According to DFT (PBE), a neutral Cd-on-Au antisite (13-fold site) in Au5Cd8 (I-43m) (26-atom cell, Au-rich) (remark: doubtful) has an energy of formation of 0.38 eV.

At the PW91 level, neutral Bi on the Te site (BiTe) (6-fold site) in a sheet of GeBi<sub>2</sub>Te<sub>4</sub> (+1% equibiaxial in-plane strain on a 28-atom cell, with the pure elements as reservoirs) (remark: doubtful: it includes the strain energy of another functional's geometry) shows an energy of formation of 1.40 eV.

At the DFT-LDA level, the neutral N interstitial (N<sub>i</sub>) in CuGeAs (F-43m) (24-atom cell, μ<sub>i</sub> = μ<sub>i</sub>(pure element)) shows an energy of formation of 1.62 eV.

At the PET-OMat-S (machine-learned potential) level, the neutral As vacancy (VAs) in Al<sub>4</sub>P<sub>2</sub>AsSb (P-42m) (32-atom cell, μ<sub>i</sub> = μ<sub>i</sub>(pure element)) shows an energy of formation of 2.74 eV.

At the DFT (PBEsol) level, a neutral Te-on-Se antisite in Cd3Hg3Se2STe3 (Cm) (36-atom cell, from the pure elements) shows an energy of formation of 0.15 eV.

According to SevenNet-0 (machine-learned potential), a neutral Al vacancy (6-fold site) in θ-Al2O3 (C2/m) (30-atom cell, Al-rich) has an energy of formation of 12.06 eV.

At the PET-OMat-S (machine-learned potential) level, a neutral Br vacancy in K5Cl3Br2 (C2/m) (30-atom cell, from the pure elements) shows an energy of formation of 4.03 eV.

According to SevenNet-0 (machine-learned potential), the neutral Se vacancy (VSe) (site 1 of 5) in Pt<sub>3</sub>TeSe<sub>5</sub> (P3m1) (36-atom cell, μ<sub>i</sub> = μ<sub>i</sub>(pure element)) (remark: doubtful: it includes the strain energy of another functional's geometry) has an energy of formation of 0.41 eV.

At the RPBE level, neutral Al on the In site (AlIn) in InAlN<sub>2</sub> (Pmn2<sub>1</sub>) (32-atom cell, μ<sub>i</sub> = μ<sub>i</sub>(pure element)) (remark: doubtful: it includes the strain energy of another functional's geometry) shows an energy of formation of -3.02 eV.

According to SevenNet-0 (machine-learned potential), neutral Nb on the Ta site (NbTa) in Ta<sub>2</sub>Nb<sub>3</sub>N<sub>5</sub> (P-6m2) (40-atom cell, μ<sub>i</sub> = μ<sub>i</sub>(pure element)) has an energy of formation of 0.04 eV.

At the PET-OMAD-S (machine-learned potential) level, the neutral Pb vacancy (VPb) in PbSnSSe (Pmm2) (32-atom cell, μ<sub>i</sub> = μ<sub>i</sub>(pure element)) shows an energy of formation of 1.23 eV.

At the rVV10 level, the neutral Te vacancy (VTe) in PbSnSe<sub>2</sub>Te (R3m) (35-atom cell, μ<sub>i</sub> = μ<sub>i</sub>(pure element)) shows an energy of formation of 0.58 eV.

According to PET-MAD-S 1.6 (machine-learned potential), the neutral Ta vacancy (VTa) in Be<sub>2</sub>YTaSi<sub>2</sub> (P-3m1) (24-atom cell, μ<sub>i</sub> = μ<sub>i</sub>(pure element)) has an energy of formation of 2.24 eV.

At the DFT (PBE) level, neutral Te on the Se site (TeSe) in SnGeSeTe (R3m) (28-atom cell, μ<sub>i</sub> = μ<sub>i</sub>(pure element)) (remark: doubtful) shows an energy of formation of 0.37 eV.

At the PET-OMat-S (machine-learned potential) level, neutral W on the Nb site (WNb) in NbW<sub>3</sub> (Cmmm) (36-atom supercell, W-rich conditions) shows an energy of formation of -0.12 eV.

At the DFT (PBEsol) level, a neutral Ge vacancy (next to 4 Si) in SnSi3Ge4 (Amm2) (under -2% of biaxial strain in the (001) plane, 32-atom cell, from the pure elements) (remark: doubtful: it includes the strain energy of another functional's geometry) shows an energy of formation of 3.34 eV.